Q: What does LAK on r²SCAN geometries give for an In atom (bonded to 5 O; 3.45 Å from the defect) at an O vacancy (charge +2; the missing O was bonded to 2 In and 1 Ga; nearest metals In at 2.3 Å, In at 2.3 Å, Ga at 2.4 Å, Zn at 2.6 Å and Zn at 3.4 Å) in amorphous 4:2:3 indium-gallium-zinc oxide (remark: such values missed their lab check, which had only other elements; a learned potential made the glass)?
A: The quadrupole coupling C_Q of ¹¹⁵In is 234 MHz.

Q: What does GGA-PBEsol give for polar orthorhombic (Pca21) ZrO2 with Ca on 3.12% of the cation sites and Ta on 6.25% of the cation sites (stress-free, one quasi-random Zr29Ta2CaO64 cell, uniform polarization reversal with oxygen crossing the cation planes, through Pbcm) (remark: the same calculation in r2SCAN+rVV10 missed its lab check; real films switch at far lower fields)?
A: The intrinsic coercive field from the path's steepest slope (forward) is 15.1 MV/cm and the intrinsic coercive field from the path's steepest slope (backward) is 15.3 MV/cm.

Task: estimate the vdW-DF2 result for AlMe2Cl adsorbed on bare Re(0001) (coverage 0.95 per nm², intact) (remark: the same calculation in r2SCAN+rVV10 missed its lab check; counts from the monomer, though the vapour can be largely dimers; at best metastable, as a reacted form is lower in r2SCAN+rVV10).
Answer: adsorption energy (negative if bound) -0.99 eV

Q: What does LAK on r²SCAN geometries give for a Ga atom (bonded to 4 O; 3.98 Å from the defect) at an O vacancy (charge 0; the missing O was bonded to 3 In; nearest metals In at 1.9 Å, In at 2.0 Å, In at 2.1 Å, Zn at 2.9 Å and Ga at 3.4 Å) in amorphous InGaZnO4 (cooled at 3 K/ps) (remark: such values missed their lab check; a learned potential made the glass; the sign means little, as η is near 1)?
A: The quadrupole coupling C_Q of ⁷¹Ga is 15.4 MHz.

Task: estimate the r²SCAN+rVV10 result for the reaction SiH2Cl* → SiH* + HCl(g) (elimination from an adsorbed fragment; the group's Cl leaves with one of its own H atoms) at the two atoms of one dimer (Ge-SiH2Cl and Ge-H) on hydrogen-passivated (2×1) reconstruction of the germanium (001) surface, outside the reaction site (2.56 nm² surface cell).
Answer: Cl-H distance at the transition state (a bond that the reaction forms) 1.58 Å, Si-Cl distance at the transition state (a bond that the reaction breaks) 2.76 Å, Si-H distance at the transition state (a bond that the reaction breaks) 1.65 Å and lower bound on the transition state's imaginary frequency 611 cm-1

Task: estimate the r²SCAN result for a Ni_N center in Mo2 N1 in I41/amd, tetragonal (element-rich limits at μi = μi(pure element) or where a vacancy formation energy reaches zero, other compounds neglected) (remark: not checked against measurements; the host's order may not be its lowest; the perfect host can distort, which makes this less sure).
Answer: solution energy (Mo-rich, Ni from bulk Ni) 3.55 eV and solution energy (N-rich, Ni from bulk Ni) 3.59 eV

Task: estimate the PBEsol ΔSCF on r²SCAN+rVV10 geometries result for an O atom (in CH3O2; bonded to H and C) of reacted HCOOH (turned into CH3O2 (with H from the slab, on Si)) on Si(100)-(2×1) with the dangling bond of every dimer atom saturated by one H (at a coverage of 0.85/nm²) (remark: not checked against measurements; other products may be lower).
Answer: core-level O 1s binding-energy shift (relative to O bonded to H and C in gaseous HCOOH) -3.19 eV

Task: estimate the r²SCAN ΔSCF on r²SCAN+rVV10 geometries result for an N atom (bonded to C and N, and to Hf of the surface) of intact adsorbed 1,2,4-triazole on HfO2(-111) (monoclinic, hydroxylated, 2.3 terminal OH nm⁻² + 2.3 bridging OH nm⁻²) (at a coverage of 0.76/nm²) (remark: its lab check passed, but had no case like this).
Answer: core-level N 1s binding energy (from the vacuum level of the adsorbate-free surface, calibrated to one measured line) 405.43 eV

Task: estimate the B2GP-PLYP-D3(BJ)//ωB97X-D3(BJ) result for the gas-phase dissociative ionization e⁻ + CuCl(NH2) → Cu(NH2)⁺ + Cl + 2 e⁻ (remark: not checked against measurements; the double hybrid and the other functionals disagree).
Answer: thermochemical threshold energy at 0 K 10.56 eV

Q: What does transition-state theory on optB88-vdW//r²SCAN+rVV10 give for the reaction MoO2Cl2 → MoOCl2* + O* at a full inhibitor layer of methanesulfonic acid (bound by MeSO3H → CH3SO3* + ½ H2; 5.9 per nm²) on bare Mo(110) surface (10 Pa gas pressure, 1.54 nm² cell) (remark: not checked against measurements; an inhibitor lifts off the surface, over an unknown barrier; from a constrained structure, not a true saddle; includes a rearrangement of the surface; the inhibitors move aside, over an unknown barrier; the top may be a constrained point on the way into the layer; with estimated vibrations)?
A: The Arrhenius activation energy of the reaction from the adsorbed state (400 °C) is 1.50 eV, the log10 of the rate constant of the reaction from the adsorbed state in s⁻¹ (400 °C) is 2.3, the log10 of the reverse rate constant in s⁻¹ (400 °C) is 6.5 and the log10 of the forward rate per site in s⁻¹, ignoring the reverse reaction (400 °C) is -5.9.

Q: What does optB88-vdW//r²SCAN+rVV10 give for the reaction [C5H5N]* + Mo(CO)6 → [C5H5N]Mo(CO)5* + CO at a full inhibitor layer of pyridine (bound by pyridine → pyridine*; 0.9 per nm²) on amorphous Al2O3 surface with an OH density of 7.2 nm⁻² (1.11 nm² supercell) (remark: not checked against measurements; from a constrained structure, not a true saddle; one patch of a glass that a learned potential made; the slab has a lower form)?
A: The transition-state energy (relative to the separated reactants) is 1.27 eV and the activation barrier (from the adsorbed state) is 2.30 eV.

Task: estimate the r²SCAN + Boltzmann transport with a constant mean free path result for Ir5 Sn7 in I4mm, tetragonal (r²SCAN geometry) (remark: this method missed its lab check).
Answer: apparent carrier density from the size of the mean Hall coefficient at 295 K 0.578 ×10²² cm⁻³ and Hall mobility at 295 K per nm of mean free path 3.75 cm²/(V s)

Task: estimate the rev-vdW-DF2 result for an ordered monolayer of the carboxylic acid C7H6O2 (R-COOH → RCOO* + ½ H2, R = phenyl) on pristine Cu(111) (remark: this kind of calculation missed its lab check).
Answer: packing density with the lowest energy per molecule (out of 3.64, 4.55 and 5.21) 4.55 molecules/nm²

Task: estimate the ωB97M-V//ωB97X-D3(BJ) result for the gas-phase dissociation BCl2(NHMe)⁻ → BCl2⁻ + NHMe (remark: not checked against measurements; the ion is at best metastable; a dipole-bound anion wouldn't show in this basis).
Answer: dissociation energy at 0 K 3.52 eV

Q: What does rev-vdW-DF2 give for free-standing 1T-PtS2 monolayer with Ni at the Pt site?
A: The most stable charge with Fermi level in mid gap is 0.00 e.

Task: estimate the rev-vdW-DF2 result for substitutional Sb at a top-layer Si site of Co/Si-terminated CoSi(100) (remark: this method missed its lab check on pure metals).
Answer: segregation energy (from the like site 4.4 Å deep, negative if this site is favored) -2.76 eV

Q: What does optB86b-vdW on r²SCAN geometries give for a Si_i center in C1 W2 in P-31m, trigonal (remark: not checked against measurements)?
A: The solution energy (against bulk Si) is 3.88 eV.

Task: estimate the LAK on r²SCAN geometries result for a Zn atom (bonded to 4 O; 3.89 Å from the defect) at an O vacancy (charge 0; the missing O was bonded to 2 Ga and 1 Zn; nearest metals Ga at 1.6 Å, Ga at 1.7 Å, Zn at 1.8 Å, Ga at 3.7 Å and Zn at 3.9 Å) in amorphous 1:3:2 indium-gallium-zinc oxide (remark: such values missed their lab check; a learned potential made the glass).
Answer: quadrupole coupling C_Q of ⁶⁷Zn -13.4 MHz

Q: What does r²SCAN with half a core hole give for an O atom (neighbours Ga at 1.81 Å (which has 5 O), Ga at 1.84 Å (4 O), Ga at 1.88 Å (5 O)) in amorphous form of Ga2O3 (defect-free quenched configuration #1, spectral broadening 1 eV, measured ZnO peak used as the energy calibration standard) (remark: such values missed their lab check; a learned potential made the glass)?
A: The onset of the O K-edge absorption (where the cross-section reaches 0.25 Mb) is 533.78 eV, the centroid of the O K-edge absorption (over 528 to 548 eV) is 539.65 eV, the peak energy of the O K-edge absorption (1st of 2 peaks) is 535.3 eV and the peak energy of the O K-edge absorption (2nd of 2 peaks) is 538.7 eV.

Q: What does GGA-PBEsol give for substoichiometric polar Pca2_1 ZrO2 with uncompensated oxygen vacancies occupying 3.12% of the O sublattice (monodomain (111) epilayer, biaxial strain ε∥ = +2%, Zr32O62 cell, longest lattice axis as 1, direction of P from the fluorite parent as 3) (remark: not checked against measurements)?
A: The piezoelectric constant e33 is -1.82 C/m², the piezoelectric constant e31 is -2.01 C/m², the piezoelectric constant e32 is -1.89 C/m², the piezoelectric constant e15 is -0.36 C/m² and the piezoelectric constant e24 is 0.79 C/m².

Task: estimate the r²SCAN-D4/SMD//B3LYP-D4 result for aqueous Si-C hydrolysis of low-k OSG (cluster model SiF3-CH3) (1 further explicit water, in pure water, associative path) (remark: this method missed its lab check; the change with temperature is unreliable; a lower path may exist).
Answer: log10 of the Eyring rate per bond in s⁻¹ (80 °C, in pure water) -12.9 and log10 of the Eyring rate per bond in s⁻¹ (160 °C, in pure water) -9.6

Task: estimate the GGA-PBEsol result for perovskite-type SrTiO3 in which barium replaces 4 of the strontium atoms in 8 formula units (one quasi-random cell, (001) film clamped to the lattice of SrMoO3, space group Cc, pseudocubic axes a ≤ b, single domain at 0 K and fixed strain) (remark: the same calculation in r2SCAN+rVV10 missed its lab check; functionals disagree over twofold along one direction; for one orientation of the dopants; the cell is polar, so this may be a frozen ferroelectric's response; omits the quantum motion that keeps real SrTiO3 non-polar).
Answer: mean static permittivity 134, static permittivity normal to the film 224, static permittivity along a 89.6, static permittivity along b 89.6 and static permittivity along c 224

Q: What does r²SCAN on HSE06 geometries give for a Cu_Ti center in rutile TiO2 (charge 0, spin 3/2, about C1 symmetry, nucleus: O with 2 Ti at 1.88 to 1.93 Å and 1 Cu at 1.99 Å, 1.99 Å from the atom with the most spin, mean of 3 alike) (remark: a lower, rearranged state exists; in a test radical the isotropic part was over 25% off the all-electron value)?
A: The isotropic ¹⁷O hyperfine coupling a is -18.4 MHz and the axial ¹⁷O hyperfine coupling b (A∥ = a + 2b) is -7.88 MHz.

Q: What does PBE0-D3(BJ)/SMD//B3LYP-D4 give for HF-mediated Si–N bond cleavage in the Si(NH2)3-N(SiH3)2 cluster model of SiN_x in water (3 extra explicit H2O, [etchant] = 1 M, associative pathway) (remark: this method missed its lab check; the change with temperature is unreliable; probably overstates the barrier, as another protonated group would leave first; ωB97M-V's Si-N barriers are far below those from measured etch rates)?
A: The log10 of the Eyring rate per bond in s⁻¹ (80 °C, 1 mol/L of etchant) is 1.7.